DFT results

DFT (r2SCAN) gives dilute-limit Ni incorporation in PtMg2 (I4/mcm, No. 140) (remark: it replaces Pt; with a chemical potential of -1.69 eV for the replaced atom) an enthalpy of solution from the pure element of 0.12 eV.